{"formula": "β-brass (ZnCu)", "sg": "Pm3̄m", "case": "(1 1 0)-oriented surface", "xc": "RPBE", "remark": "relaxed again to a volume 9% larger than its try's", "sulfur adsorption energy calculated with the RPBE functional [eV]": -1.02}